DFT results

When intact adsorbed Hf(NEtMe)4 on clean (100) surface of TiN (adsorption density 0.56 nm⁻²) is calculated with r2SCAN on r2SCAN+rVV10 geometries, the WF after adsorption is 2.38 eV.
When decomposition of CH3NH* to CH3* + NH* on D0₂₃-structured (I4/mmm) ZrAl3(110) with Al termination is calculated with harmonic transition-state theory on RPBE//rev-vdW-DF2, the log10 kf(200 °C) in s⁻¹ is -7.9, the log10 kf(300 °C) in s⁻¹ is -4.0, the log10 kf(400 °C) in s⁻¹ is -1.3 and the log10 of the reverse rate coefficient in s⁻¹ per surface site at 300 °C, for unit coverages of the reacting species is -7.1.
When reaction of adsorbed Rh(acac)3 with adsorbed O to Rh(acac)2* + CH3C(O)2CHC(CH3)O* on Rh(211) (acac: acetylacetonate) is calculated with optB88-vdW//rev-vdW-DF2 (remark: the same calculation in rev-vdW-DF2 missed its lab check; only an estimate, as no saddle converged), the activation energy Ea (reference: reactants adsorbed separately) is 2.48 eV.
We ran PBEsol on r2SCAN geometries on Ru_i in Ta4N3 (space group #139) (NaCl-derived structure with ordered structural vacancies) (remark: not checked against measurements) and found that its Ru defect formation energy (reference: elemental bulk Ru) is 5.93 eV.
When the surface reaction H2O(ads) + I(ads) → HI(ads) + OH(ads) on Mo(321) bearing 6.3 preadsorbed I per nm² (cell cross-section 1.11 nm^2) is calculated with RPBE//rev-vdW-DF2 (remark: an adsorbed state may be short-lived), the reverse activation barrier from the separately adsorbed products is 0.81 eV.
When Ni migration by the vacancy mechanism in TaB2 (space group P6/mmm) (on Ta's site, paired with a vacancy of Ta) is calculated with optB86b-vdW on r2SCAN geometries (remark: the same calculation in r2SCAN missed its lab check), the activation energy for diffusion with a frozen-in vacancy concentration is 4.74 eV.
When the reaction B(C2H5)3(g) + H* → B(C2H5)2* + C2H6(g) (exchange with a surface group; the molecule's C atom bonds to the surface group's H atom, and the rest of the molecule stays on the surface) at a surface N adatom on H-covered InN(0001) with a 2×2 N-adatom reconstruction (periodic surface cell, 1.30 nm²) is calculated with rev-vdW-DF2//r2SCAN+rVV10 (remark: not checked against measurements), the barrier height referenced to the adsorbed state is 1.79 eV, the apparent barrier referenced to separated reactants is 0.50 eV and the activation energy of the reverse reaction starting from the adsorbed products is 2.11 eV.
When a Ga atom (bonded to 4 O; 3.99 Å from the defect) at an O vacancy (charge 0; the missing O was bonded to 1 In, 1 Ga and 2 Zn; nearest metals Zn at 1.6 Å, Zn at 1.6 Å, In at 2.0 Å, Ga at 2.3 Å and Zn at 3.3 Å) in amorphous phase of In-Ga-Zn-O with 2:1:3 cation stoichiometry is calculated with r²SCAN (remark: not checked against measurements; a learned potential made the glass; with the core hole its sign may differ), the initial-state contribution to the Ga 1s binding energy shift from the average over Ga atoms in the defect-free film is -0.53 eV and the initial-state Ga 1s core-level shift (CLS) from the same atom's binding energy in the pristine structure is -0.07 eV.